Computed values

compound  symmetry  system  functional  result
BaCaNi  C2/m  -  r²SCAN+rVV10  site moments (Ni) 0.10 μB
3R-tungsten diselenide  R3m, no. 160  rhenium replacing tungsten (ReW)  r²SCAN+rVV10 with HSE06 band edges  emission width at 300 K (hole capture at charge 0) 0.20 eV
BeSnAsP  I212121  O on As's site  r²SCAN with HSE06 band edges  transition level above valence band (+1/0) 0.17 eV; transition level below conduction band (+1/0) 1.21 eV; transition level above valence band (0/-1) 0.23 eV; transition level below conduction band (0/-1) 1.15 eV; transition level above valence band (-1/-2) 1.21 eV; transition level below conduction band (-1/-2) 0.17 eV
diamond cubic Si  Fd-3m  B on Si's site next to interstitial Cr  HSE06  binding energy (positive if they attract) (Fermi level at the valence band's top) 0.59 eV; binding energy (positive if they attract) (Fermi level at mid-gap) 0.51 eV; binding energy (positive if they attract) (Fermi level at the conduction band's bottom) 0.51 eV; binding energy (positive if they attract) (between neutral defects) 1.65 eV